Simulation summary

With optB88-vdW//r²SCAN+rVV10, we obtain for the reaction Ru(tmm)(CO)3 → C7H5O3Ru* + H* (by C-H scission; Ru(tmm)(CO)3 = tricarbonyl(trimethylenemethane)ruthenium) at a full inhibitor layer of butylamine (bound by BuNH2 → C4H10N* + ½ H2; 2.5 per nm²) on clean (0001) facet of Ru (simulation cell cross-section 1.57 nm²) (remark: not checked against measurements; the inhibitors move aside, over an unknown barrier) a reaction energy to the adsorbed products, relative to the separated reactants of -0.46 eV.
With optB88-vdW//r²SCAN+rVV10, we obtain for the reaction Ru(tmm)(CO)3 → C7H5O3Ru* + H* (by C-H scission; Ru(tmm)(CO)3 = tricarbonyl(trimethylenemethane)ruthenium) at a full inhibitor layer of aniline (bound by aniline → C6H6N* + ½ H2; 2.7 per nm²), less one molecule per cell, on clean (110) facet of W (simulation cell cross-section 1.48 nm²) (remark: not checked against measurements) a transition-state energy relative to the separated reactants of -1.98 eV, an activation barrier relative to the adsorbed state of 0.52 eV, a ΔETS = ETS(with inhibitor) − ETS(without inhibitor), best site on each surface of 2.60 eV and a reaction energy to the adsorbed products, relative to the separated reactants of -2.79 eV.
Calculations on the reaction HfCl4 → HfCl4* (between the inhibitors) at a full inhibitor layer of pinacolborane (bound by HBpin + H* → BC6H12O2* + H2; 3.3 per nm²), less one molecule per cell, on amorphous HfO2 with 6.7 OH per nm² (1.19 nm² cell) with optB88-vdW//r²SCAN+rVV10 (remark: not checked against measurements; one patch of a glass that a learned potential made; the top may be a constrained point on the way into the layer) yield a transition-state energy relative to the separated reactants of -0.62 eV and an activation barrier relative to the adsorbed state of 0.17 eV.
Calculations on bis(ethylcyclopentadienyl)ruthenium adsorbed on a full inhibitor layer of butanoic acid (bound by nPrCOOH → C4H7O2* + ½ H2; 6.1 per nm²), less one molecule per cell, on clean (111) facet of Cu (simulation cell cross-section 1.48 nm²) with optB88-vdW//r²SCAN+rVV10 (remark: not checked against measurements; the inhibitors move aside, over an unknown barrier) yield an E_ads of the molecule (negative = bound) of -0.75 eV.
With transition-state theory on ωB97M-V//r²SCAN+rVV10, we obtain for the reaction O-H* + Mo(MeCp)(CO)2(NO) → O-Mo(CO)2(NO)* + MeCpH (Mo(MeCp)(CO)2(NO) = dicarbonyl(methylcyclopentadienyl)(nitrosyl)molybdenum) at a full inhibitor layer of bis(dimethylamino)dimethylsilane (bound by SiMe2(NMe2)2 + H* → SiC4H12N* + C2H7N; 2.1 per nm²) on amorphous SiO2 with 4.1 OH per nm² (1.45 nm² cell, gas at 10 Pa) (remark: not checked against measurements; from a constrained structure, not a true saddle; one patch of a glass that a learned potential made; the slab has a lower form; with estimated vibrations) an Arrhenius activation energy for reaction from the adsorbed state (250 °C) of 1.77 eV, a log10 of the first-order rate constant for reaction of the adsorbed species, in s⁻¹, at 250 °C of -4.2, a base-10 logarithm of the reverse rate coefficient in s⁻¹ at 250 °C of 3.6 and a log10 of the reaction probability at 250 °C of -15.0.
With transition-state theory on optB88-vdW//r²SCAN+rVV10, we obtain for tricarbonyl(trimethylenemethane)ruthenium adsorbed on a full inhibitor layer of imidazole (bound by imidazole → C3H3N2* + ½ H2; 3.9 per nm²), less one molecule per cell, on bare (100) face of TiN (simulation cell cross-section 1.78 nm²) (remark: not checked against measurements; with estimated vibrations) an Arrhenius Ea for molecular desorption at 250 °C of 1.41 eV, a log10 of the molecular desorption rate constant in s⁻¹ at 150 °C of 2.5, a log10 of the molecular desorption rate constant in s⁻¹ at 250 °C of 5.7 and a log10 of the molecular desorption rate constant in s⁻¹ at 350 °C of 7.9.